Calculated properties

crystal  case  theory  remark  solution energy (taking up bixbyite Sm2O3 and giving off monoclinic HfO2) [eV per Sm]  change on doping in the vacuum-level step (face near the dopants minus far face) [eV]
unsupported 6-cation-layer HfO2 (001) slab cleaved from the monoclinic P21/c phase  2×1 cell with bare faces: 2 Sm substituted for Hf, 1 V_O, 53 Å² cell, dopant layer = 2nd cation layer from the surface  r2SCAN on r2SCAN+rVV10 geometries  not checked against measurements; includes a move of the O vacancy to the surface  0.503  -1.12